Task: estimate the HISS result for a Si dangling bond (backed by two Si and one O) with added S near the interface of SiO2 on Si0.75Ge0.25(001) strained to Si (0.8 Å into the Si0.75Ge0.25 from interface 2) (remark: one site in one model; shallow levels aren't counted; a lower structure may be missing; the passivant also bonds to other atoms).
Answer: q(E_F = E_VBM), Si0.75Ge0.25 1 e and equilibrium charge state with E_F at the conduction band edge of Si0.75Ge0.25 -1 e

Q: What does TASK give for a Si dangling bond (backed by two Si and one Ge) with B in place of the Si near the interface of HfO2/SiO2 on Si0.75Ge0.25(001) strained to Si (0.5 Å into the Si0.75Ge0.25 from interface 1, the upper (001) face of Si0.75Ge0.25 against SiO2) (remark: one site in one model; shallow levels aren't counted)?
A: The q(E_F = E_VBM), Si0.75Ge0.25 is 0.00 e and the equilibrium charge state with E_F at the conduction band edge of Si0.75Ge0.25 is -1 e.